{"compound": "Bi₄Ta₂O₁₁", "space_group": "P1̄", "method": "r²SCAN + spin-orbit coupling", "bandgap (r2SCAN, SOC included) [eV]": 2.91}
{"compound": "C₃H₆BiI₂NS₂", "space_group": "C2/c", "method": "r²SCAN + spin-orbit coupling", "bandgap (r2SCAN, SOC included) [eV]": 2.14}